Relaxed structures from a DFT study of atomic I adsorbed on Si-terminated TaSi2(10-12) precovered with 7.9 Si per nm²

They can include metastable forms and reference structures, such as a clean host or a free molecule. Learned potentials proposed many of the starting structures, and made any amorphous part.

A slab (ISi72Ta27), relaxed in rev-vdW-DF2 with the first 45 atoms held:
100
Lattice="14.3049 0 0 -4.6427 10.6756 0 0 0 25" pbc="T T F"
Si 10.787 1.638 6
Si 6.519 2.264 6.038
Si -0.298 5.197 6
Si 9.74 5.822 6.038
Si 2.923 8.755 6
Si -1.344 9.381 6.038
Si 13.721 0.529 6.488
Si 2.636 4.087 6.488
Si 5.857 7.646 6.488
Ta 8.317 0.564 6.88
Si 4.068 1.101 6.86
Ta 11.538 4.123 6.88
Si 7.289 4.66 6.86
Ta 0.454 7.681 6.88
Si 10.509 8.218 6.86
Ta 0.257 3.004 7.31
Ta 3.478 6.563 7.31
Ta 6.698 10.121 7.31
Ta 1.67 0.107 7.74
Ta 4.891 3.665 7.74
Ta 8.112 7.224 7.74
Si 9.069 3.049 7.759
Si -2.015 6.607 7.759
Si 1.205 10.166 7.759
Si 12.182 1.921 8.132
Si 1.098 5.48 8.132
Si 4.319 9.038 8.132
Si 6.761 2.045 8.581
Si 2.493 2.671 8.62
Si 9.981 5.604 8.581
Si 5.714 6.229 8.62
Si -1.103 9.162 8.581
Si 8.935 9.788 8.62
Si 9.695 0.936 9.069
Si -1.389 4.494 9.069
Si 1.831 8.053 9.069
Si 0.042 1.508 9.442
Si 3.263 5.067 9.442
Si 6.483 8.625 9.442
Ta 4.291 0.971 9.461
Ta 7.512 4.53 9.461
Ta 10.733 8.088 9.461
Ta 10.536 3.411 9.891
Ta -0.548 6.97 9.891
Ta 2.672 10.528 9.891
Ta 11.939 0.509 10.317
Si 5.056 3.446 10.306
Ta 0.867 4.06 10.332
Si 8.274 7.003 10.305
Ta 4.079 7.624 10.317
Si -2.795 10.576 10.316
Si 8.153 2.295 10.704
Si 11.383 5.854 10.711
Si 0.302 9.416 10.697
Si 9.185 9.601 11.126
Si 2.76 2.47 11.177
Si 12.769 3.042 11.185
Si 5.981 6.055 11.155
Si 1.684 6.595 11.191
Si 4.904 10.153 11.181
Si -2.212 8.436 11.638
Si 5.651 1.298 11.666
Si 8.879 4.87 11.658
Ta 0.336 1.435 12.032
Ta 6.781 8.551 12.033
Ta 3.557 4.989 12.059
Si 10.316 1.948 12.151
Si -0.735 5.504 12.159
Si 2.457 9.071 12.156
Ta 6.499 3.835 12.427
Ta 9.697 7.392 12.438
Ta 3.265 0.234 12.506
Ta -0.009 8.039 12.845
Ta 7.868 0.895 12.86
Ta 11.089 4.452 12.865
Si 12.016 0.374 12.952
Si 0.946 3.906 12.995
Si 4.152 7.493 12.958
Si 4.225 2.747 13.235
Si -3.762 9.857 13.209
Si 7.42 6.291 13.254
Si 12.996 2.922 13.726
Si 8.799 3.233 13.7
Si 1.911 6.557 13.728
Si -2.293 6.763 13.657
Si 5.135 10.055 13.713
Si 0.939 10.374 13.729
Si 5.094 5.384 14.299
Si 8.281 8.983 14.302
Si 1.837 1.756 14.353
Si -1.754 9.035 14.609
Si 13.765 0.791 14.722
Si 6.554 2.233 14.708
Si 2.629 4.398 14.714
Si 9.706 5.762 14.681
Si 5.891 7.902 14.685
Si 4.099 1.223 15.105
Si 7.183 4.49 15.201
Si 10.276 7.997 15.219
I -0.987 9.239 17.009

A slab (ISi72Ta27), relaxed in rev-vdW-DF2 with the first 45 atoms held:
100
Lattice="14.3049 0 0 -4.6427 10.6756 0 0 0 25" pbc="T T F"
Si 10.787 1.638 6
Si 6.519 2.264 6.038
Si -0.298 5.197 6
Si 9.74 5.822 6.038
Si 2.923 8.755 6
Si -1.344 9.381 6.038
Si 13.721 0.529 6.488
Si 2.636 4.087 6.488
Si 5.857 7.646 6.488
Ta 8.317 0.564 6.88
Si 4.068 1.101 6.86
Ta 11.538 4.123 6.88
Si 7.289 4.66 6.86
Ta 0.454 7.681 6.88
Si 10.509 8.218 6.86
Ta 0.257 3.004 7.31
Ta 3.478 6.563 7.31
Ta 6.698 10.121 7.31
Ta 1.67 0.107 7.74
Ta 4.891 3.665 7.74
Ta 8.112 7.224 7.74
Si 9.069 3.049 7.759
Si -2.015 6.607 7.759
Si 1.205 10.166 7.759
Si 12.182 1.921 8.132
Si 1.098 5.48 8.132
Si 4.319 9.038 8.132
Si 6.761 2.045 8.581
Si 2.493 2.671 8.62
Si 9.981 5.604 8.581
Si 5.714 6.229 8.62
Si -1.103 9.162 8.581
Si 8.935 9.788 8.62
Si 9.695 0.936 9.069
Si -1.389 4.494 9.069
Si 1.831 8.053 9.069
Si 0.042 1.508 9.442
Si 3.263 5.067 9.442
Si 6.483 8.625 9.442
Ta 4.291 0.971 9.461
Ta 7.512 4.53 9.461
Ta 10.733 8.088 9.461
Ta 10.536 3.411 9.891
Ta -0.548 6.97 9.891
Ta 2.672 10.528 9.891
Ta 11.943 0.508 10.327
Si 5.052 3.448 10.306
Ta 0.858 4.068 10.313
Si 8.269 7.013 10.304
Ta 4.081 7.62 10.327
Si -2.815 10.564 10.303
Si 8.167 2.298 10.709
Si 11.381 5.86 10.709
Si 0.304 9.417 10.698
Si 2.761 2.504 11.142
Si 12.777 3.033 11.194
Si 5.976 6.036 11.173
Si 1.676 6.613 11.182
Si 9.203 9.609 11.167
Si 4.908 10.159 11.199
Si -2.209 8.46 11.644
Si 5.663 1.312 11.658
Si 8.888 4.884 11.674
Ta 3.521 4.98 12.013
Ta 6.773 8.528 12.04
Ta 0.375 1.418 12.067
Si 10.374 1.938 12.158
Si -0.76 5.522 12.161
Si 2.474 9.056 12.168
Ta 3.273 0.288 12.401
Ta 6.482 3.822 12.448
Ta 9.709 7.388 12.401
Ta 7.872 0.885 12.859
Si 0.947 3.935 12.937
Ta 11.104 4.479 12.901
Ta 0.002 8.049 12.85
Si 12.027 0.281 13.009
Si 4.179 7.446 12.969
Si 4.232 2.709 13.268
Si 7.436 6.263 13.273
Si -3.663 9.803 13.368
Si 8.788 3.167 13.603
Si 13.024 2.934 13.71
Si 1.913 6.541 13.709
Si -2.215 6.867 13.685
Si 5.147 10.038 13.744
Si 0.923 10.358 13.712
Si 1.92 1.838 14.271
Si 4.939 5.291 14.26
Si 8.367 8.717 14.294
Si -1.531 9.372 14.631
Si 13.741 0.74 14.699
Si 6.57 2.291 14.715
Si 2.615 4.369 14.697
Si 5.898 7.91 14.72
Si 10.197 6.741 15.032
Si 3.951 0.878 15.207
Si 7.135 4.618 15.174
Si 9.806 4.458 15.261
I 10.443 3.191 17.277

A slab (ISi72Ta27), relaxed in rev-vdW-DF2 with the first 45 atoms held:
100
Lattice="14.3049 0 0 -4.6427 10.6756 0 0 0 25" pbc="T T F"
Si 10.787 1.638 6
Si 6.519 2.264 6.038
Si -0.298 5.197 6
Si 9.74 5.822 6.038
Si 2.923 8.755 6
Si -1.344 9.381 6.038
Si 13.721 0.529 6.488
Si 2.636 4.087 6.488
Si 5.857 7.646 6.488
Ta 8.317 0.564 6.88
Si 4.068 1.101 6.86
Ta 11.538 4.123 6.88
Si 7.289 4.66 6.86
Ta 0.454 7.681 6.88
Si 10.509 8.218 6.86
Ta 0.257 3.004 7.31
Ta 3.478 6.563 7.31
Ta 6.698 10.121 7.31
Ta 1.67 0.107 7.74
Ta 4.891 3.665 7.74
Ta 8.112 7.224 7.74
Si 9.069 3.049 7.759
Si -2.015 6.607 7.759
Si 1.205 10.166 7.759
Si 12.182 1.921 8.132
Si 1.098 5.48 8.132
Si 4.319 9.038 8.132
Si 6.761 2.045 8.581
Si 2.493 2.671 8.62
Si 9.981 5.604 8.581
Si 5.714 6.229 8.62
Si -1.103 9.162 8.581
Si 8.935 9.788 8.62
Si 9.695 0.936 9.069
Si -1.389 4.494 9.069
Si 1.831 8.053 9.069
Si 0.042 1.508 9.442
Si 3.263 5.067 9.442
Si 6.483 8.625 9.442
Ta 4.291 0.971 9.461
Ta 7.512 4.53 9.461
Ta 10.733 8.088 9.461
Ta 10.536 3.411 9.891
Ta -0.548 6.97 9.891
Ta 2.672 10.528 9.891
Ta 11.948 0.51 10.317
Si 5.058 3.458 10.318
Ta 0.864 4.062 10.325
Si 8.273 7.007 10.314
Ta 4.076 7.617 10.344
Si -2.796 10.57 10.295
Si 8.163 2.292 10.701
Si 11.385 5.862 10.702
Si 0.29 9.416 10.703
Si 9.214 9.615 11.147
Si 2.769 2.487 11.16
Si 12.769 3.05 11.181
Si 5.976 6.052 11.183
Si 1.664 6.607 11.205
Si 4.917 10.103 11.165
Si 8.894 4.861 11.634
Si -2.2 8.421 11.649
Si 5.653 1.314 11.671
Ta 0.344 1.436 12.02
Ta 3.524 4.971 12.031
Ta 6.859 8.58 12.142
Si 10.322 1.961 12.152
Si -0.762 5.511 12.156
Si 2.429 9.118 12.15
Ta 3.265 0.266 12.422
Ta 9.725 7.382 12.432
Ta 6.501 3.821 12.459
Si 12.084 0.45 12.927
Ta 7.88 0.909 12.854
Ta 11.096 4.471 12.858
Ta -0.013 8.04 12.868
Si 0.957 3.906 12.951
Si 3.87 7.418 13.027
Si -3.615 9.829 13.225
Si 4.234 2.696 13.27
Si 7.468 6.234 13.279
Si 5.218 10.199 13.612
Si -1.283 3.011 13.725
Si 8.837 3.275 13.703
Si -2.272 6.82 13.701
Si 0.929 10.386 13.731
Si 1.777 6.403 13.801
Si 1.813 1.796 14.277
Si 5.049 5.249 14.275
Si 8.54 9.089 14.294
Si 5.745 7.673 14.388
Si 13.766 0.859 14.702
Si 2.666 4.327 14.748
Si 9.741 5.779 14.708
Si -1.399 9.377 14.718
Si 6.858 2.268 14.834
Si 3.926 0.997 15.173
Si 7.23 4.6 15.232
Si 10.458 8.001 15.242
I 5.771 8.429 16.766

A slab (ISi72Ta27), relaxed in rev-vdW-DF2 with the first 45 atoms held:
100
Lattice="14.3049 0 0 -4.6427 10.6756 0 0 0 25" pbc="T T F"
Si 10.787 1.638 6
Si 6.519 2.264 6.038
Si -0.298 5.197 6
Si 9.74 5.822 6.038
Si 2.923 8.755 6
Si -1.344 9.381 6.038
Si 13.721 0.529 6.488
Si 2.636 4.087 6.488
Si 5.857 7.646 6.488
Ta 8.317 0.564 6.88
Si 4.068 1.101 6.86
Ta 11.538 4.123 6.88
Si 7.289 4.66 6.86
Ta 0.454 7.681 6.88
Si 10.509 8.218 6.86
Ta 0.257 3.004 7.31
Ta 3.478 6.563 7.31
Ta 6.698 10.121 7.31
Ta 1.67 0.107 7.74
Ta 4.891 3.665 7.74
Ta 8.112 7.224 7.74
Si 9.069 3.049 7.759
Si -2.015 6.607 7.759
Si 1.205 10.166 7.759
Si 12.182 1.921 8.132
Si 1.098 5.48 8.132
Si 4.319 9.038 8.132
Si 6.761 2.045 8.581
Si 2.493 2.671 8.62
Si 9.981 5.604 8.581
Si 5.714 6.229 8.62
Si -1.103 9.162 8.581
Si 8.935 9.788 8.62
Si 9.695 0.936 9.069
Si -1.389 4.494 9.069
Si 1.831 8.053 9.069
Si 0.042 1.508 9.442
Si 3.263 5.067 9.442
Si 6.483 8.625 9.442
Ta 4.291 0.971 9.461
Ta 7.512 4.53 9.461
Ta 10.733 8.088 9.461
Ta 10.536 3.411 9.891
Ta -0.548 6.97 9.891
Ta 2.672 10.528 9.891
Ta 11.943 0.508 10.323
Si 5.056 3.46 10.313
Ta 0.866 4.064 10.331
Si 8.276 7.011 10.313
Ta 4.079 7.623 10.327
Si -2.802 10.563 10.307
Si 8.16 2.301 10.699
Si 11.387 5.86 10.708
Si 0.303 9.405 10.718
Si 9.192 9.593 11.133
Si 2.767 2.479 11.18
Si 12.767 3.047 11.18
Si 5.987 6.046 11.173
Si 1.685 6.605 11.162
Si 4.902 10.163 11.191
Si 5.67 1.347 11.636
Si 8.881 4.883 11.664
Si -2.191 8.414 11.658
Ta 0.336 1.442 12.021
Ta 3.551 4.978 12.017
Ta 6.779 8.552 12.037
Si 10.323 1.966 12.15
Si -0.752 5.539 12.174
Si 2.456 9.075 12.185
Ta 6.489 3.826 12.449
Ta 3.287 0.24 12.451
Ta 9.718 7.391 12.454
Ta 7.888 0.92 12.861
Ta 11.109 4.477 12.857
Ta 0.011 8.079 12.948
Si 11.991 0.356 12.961
Si 0.943 3.914 12.981
Si 4.173 7.463 12.972
Si -3.707 9.864 13.209
Si 4.212 2.712 13.289
Si 7.441 6.289 13.272
Si 1.965 6.499 13.642
Si 13.002 2.943 13.707
Si 8.849 3.295 13.694
Si -2.257 6.833 13.733
Si 5.124 10.035 13.728
Si 0.988 10.514 13.665
Si 1.77 1.776 14.242
Si 5.004 5.293 14.265
Si 8.274 8.924 14.287
Si 13.705 0.774 14.688
Si 2.603 4.421 14.723
Si 5.881 7.909 14.713
Si -1.748 9.427 14.713
Si 6.905 2.324 14.846
Si 9.979 5.824 14.799
Si 3.815 1.003 15.204
Si 7.183 4.685 15.196
Si 10.389 8.126 15.248
I 1.031 8.614 15.82

A slab (Si72Ta27), relaxed in rev-vdW-DF2 with the first 45 atoms held:
99
Lattice="14.3049 0 0 -4.6427 10.6756 0 0 0 25" pbc="T T F"
Si 10.787 1.638 6
Si 6.519 2.264 6.038
Si -0.298 5.197 6
Si 9.74 5.822 6.038
Si 2.923 8.755 6
Si -1.344 9.381 6.038
Si 13.721 0.529 6.488
Si 2.636 4.087 6.488
Si 5.857 7.646 6.488
Ta 8.317 0.564 6.88
Si 4.068 1.101 6.86
Ta 11.538 4.123 6.88
Si 7.289 4.66 6.86
Ta 0.454 7.681 6.88
Si 10.509 8.218 6.86
Ta 0.257 3.004 7.31
Ta 3.478 6.563 7.31
Ta 6.698 10.121 7.31
Ta 1.67 0.107 7.74
Ta 4.891 3.665 7.74
Ta 8.112 7.224 7.74
Si 9.069 3.049 7.759
Si -2.015 6.607 7.759
Si 1.205 10.166 7.759
Si 12.182 1.921 8.132
Si 1.098 5.48 8.132
Si 4.319 9.038 8.132
Si 6.761 2.045 8.581
Si 2.493 2.671 8.62
Si 9.981 5.604 8.581
Si 5.714 6.229 8.62
Si -1.103 9.162 8.581
Si 8.935 9.788 8.62
Si 9.695 0.936 9.069
Si -1.389 4.494 9.069
Si 1.831 8.053 9.069
Si 0.042 1.508 9.442
Si 3.263 5.067 9.442
Si 6.483 8.625 9.442
Ta 4.291 0.971 9.461
Ta 7.512 4.53 9.461
Ta 10.733 8.088 9.461
Ta 10.536 3.411 9.891
Ta -0.548 6.97 9.891
Ta 2.672 10.528 9.891
Ta 11.941 0.507 10.325
Si 5.056 3.449 10.304
Ta 0.857 4.071 10.321
Si 8.28 7.013 10.307
Ta 4.082 7.62 10.323
Si -2.815 10.56 10.303
Si 8.168 2.304 10.709
Si 11.379 5.853 10.725
Si 0.306 9.418 10.699
Si 2.76 2.506 11.14
Si 12.776 3.024 11.19
Si 5.983 6.038 11.172
Si 1.677 6.61 11.185
Si 9.197 9.605 11.164
Si 4.904 10.171 11.197
Si -2.207 8.454 11.647
Si 5.663 1.316 11.653
Si 8.889 4.879 11.67
Ta 3.537 4.984 12.018
Ta 6.764 8.533 12.023
Ta 0.38 1.413 12.068
Si 10.349 1.946 12.171
Si -0.78 5.533 12.172
Si 2.477 9.061 12.174
Ta 3.274 0.288 12.401
Ta 6.482 3.823 12.44
Ta 9.712 7.39 12.422
Ta 7.868 0.905 12.859
Si 0.936 3.935 12.949
Ta 11.091 4.459 12.914
Ta 0.009 8.05 12.854
Si 12.016 0.276 12.996
Si 4.197 7.455 12.961
Si 4.23 2.71 13.26
Si 7.455 6.266 13.291
Si -3.656 9.792 13.372
Si 13.012 2.897 13.704
Si 8.799 3.204 13.686
Si 1.938 6.557 13.706
Si -2.21 6.882 13.725
Si 5.132 10.043 13.739
Si 0.928 10.367 13.702
Si 8.325 8.787 14.242
Si 1.931 1.844 14.264
Si 4.995 5.308 14.262
Si -1.537 9.371 14.624
Si 13.74 0.728 14.693
Si 6.525 2.286 14.715
Si 2.632 4.374 14.68
Si 5.925 7.928 14.712
Si 10.174 6.312 14.854
Si 3.938 0.865 15.214
Si 7.168 4.597 15.191
Si 10.109 4.049 15.49
